Simulation summary

Li6PSe5Cl [F-43m] / SevenNet-0 (machine-learned potential) / min. optical phonon freq. at Γ (imag. as negative) -161.9 cm⁻¹
Ni<sub>3</sub>AuInBi [P-6m2] / hybrid DFT (HSE06) / min. optical phonon freq. at Γ (imag. as negative) -51.47 cm⁻¹